ωB97X-D3(BJ) predicts that the gas-phase ligand exchange Ru(C2H5)Cp(CO)2 + SiH2Cl2 → RuCpCl(CO)2 + SiH2ClCH2CH3 has a new Ru–Cl bond length in the first product of 2.37 Å, a Mayer bond order (MBO) of the newly formed Ru–Cl bond in the first product of 0.89, a q_Ru (Hirshfeld, product 1) of 0.33 e, a length of the newly formed Si–C bond in the second product of 1.86 Å, a second-product Mayer bond order for the newly created Si–C bond of 1.08 and a Hirshfeld (stockholder) charge on the second product's Si atom of 0.34 e.
ωB97X-D3(BJ) gives gaseous RuCl4⁺ (doublet, cation of: ruthenium tetrachloride) a Ru–Cl distance (center to ligand) of 2.114 Å, a θ_min(Cl–Ru–Cl) of 107 deg and a widest Cl–Ru–Cl angle of 111 deg.
ωB97X-D3(BJ) gives the gas-phase silyl-transfer TS leading from the reactants RuCl2(CO)3 and Si2H6 to the products Ru(SiH3)Cl(CO)3 and SiH3Cl (singlet path) a Ru···Cl separation in the bond undergoing cleavage of 2.43 Å, a Mayer bond order of the breaking Ru–Cl bond of 0.55, a scissile Si–Si bond length of 2.88 Å, a Mayer bond order (MBO) of the Si–Si bond being broken of 0.22, a r(Ru–Si) for the bond being formed of 2.44 Å and a Mayer bond order between the bond-forming Ru and Si atoms of 0.75.
ωB97X-D3(BJ) predicts that gaseous RuCl(CO)4 (name: tetracarbonylchlororuthenium) has a Ru–Cl distance of 2.364 Å, a shortest center-to-ligand Ru-C distance of 1.900 Å, a maximum centre-to-ligand Ru–C distance of 1.970 Å, a θ_min(C–Ru–C) of 93 deg, a widest C–Ru–C angle of 166 deg and a smallest C–Ru–Cl bond angle of 86 deg.
ωB97X-D3(BJ) predicts that the pre-reaction complex of the gas-phase ligand exchange RuCl4 + SiH3N(CH3)2 → Ru(N(CH3)2)Cl3 + SiH3Cl (singlet) has a scissile Ru–Cl bond distance of 2.20 Å, a Mayer bond order of the Ru–Cl bond broken in the reaction of 1.02, a scissile Si–N bond distance of 1.81 Å, a Mayer bond order of the Si–N bond broken in the reaction of 0.82, a r_Ru–N (bond formed during the reaction) of 2.24 Å and a Mayer bond order of the Ru–N bond formed in the reaction of 0.39.
ωB97X-D3(BJ) gives gaseous RuCl2(CO)2⁺ (doublet, cation of: dicarbonyldichlororuthenium) (remark: a ground state's spin is unsure) a Ru–Cl distance (center to ligand) of 2.204 Å, a Ru–C distance (center to ligand) of 1.875 Å, a bond angle ∠(C–Ru–C) of 86 deg, a θ(C–Ru–Cl) of 96 deg and a bond angle ∠(Cl–Ru–Cl) of 162 deg.
ωB97X-D3(BJ) gives the product complex of the gas-phase abstraction RuCl4 + SiH3 → RuCl3 + SiH3Cl (doublet) a scissile Ru–Cl bond distance of 3.71 Å, a Mayer bond order of the Ru–Cl bond broken in the reaction of 0.03, a r_Si–Cl (bond formed during the reaction) of 2.00 Å and a Mayer bond order of the Si–Cl bond formed in the reaction of 1.30.
ωB97X-D3(BJ) gives the RuCl2(CO)3···SiH3 pre-reaction complex for gas-phase abstraction leading to RuCl(CO)3 + SiH3Cl (doublet) a scissile Ru–Cl bond distance of 2.37 Å, a Mayer bond order of the Ru–Cl bond broken in the reaction of 0.92, a r_Si–Cl (bond formed during the reaction) of 2.99 Å and a Mayer bond order of the Si–Cl bond formed in the reaction of 0.07.
ωB97X-D3(BJ) gives the prereaction complex for the ligand exchange RuCl2(CO)3(g) + AlH3(g) → RuHCl(CO)3(g) + AlH2Cl(g) (singlet) a scissile Ru–Cl bond distance of 2.37 Å, a Mayer bond order of the Ru–Cl bond broken in the reaction of 0.71, a scissile Al–H bond distance of 1.61 Å, a Mayer bond order of the Al–H bond broken in the reaction of 0.90, a r_Ru–H (bond formed during the reaction) of 3.41 Å and a Mayer bond order of the Ru–H bond formed in the reaction of 0.00.